HSE06-D3(BJ)//r²SCAN+rVV10 run on amorphous SiO2 with 4.1 Si-CH3 per nm², tricarbonyl(trimethylenemethane)ruthenium adsorbed, 1.45 nm² cell (remark: not checked against measurements; one patch of a glass that a learned potential made; the slab may have a lower form) finished: molecular ΔE_ads (negative for binding) = -0.63 eV
rev-vdW-DF2//r²SCAN+rVV10 run on clean (110) surface of tungsten, methanethiol adsorbed, 1.13 nm² of surface per supercell (remark: this method missed its lab check on desorption) finished: molecular ΔE_ads (negative for binding) = -1.64 eV
r²SCAN+rVV10 run on clean (0001) surface of ruthenium, (cyclopentadienyl)tris(dimethylamido)hafnium adsorbed on a full inhibitor layer of acetylacetone (enol) (bound by Hacac → C5H7O2* + ½ H2; 2.5 per nm²), less one molecule per cell,, 1.57 nm² of surface per supercell (remark: not checked against measurements) finished: molecular ΔE_ads (negative for binding) = -1.21 eV
optB88-vdW//r²SCAN+rVV10 run on a-Si3N4 surface bearing 4.3 NH2 groups and 4.3 NH groups per nm², MoCl5 adsorbed on a full inhibitor layer of acetic acid (bound by AcOH + NH2* → C2H3O2* + NH3; 4.3 per nm²), 1.16 nm² of surface per supercell (remark: not checked against measurements; one patch of a glass that a learned potential made; the slab has a lower form) finished: molecular ΔE_ads (negative for binding) = -0.89 eV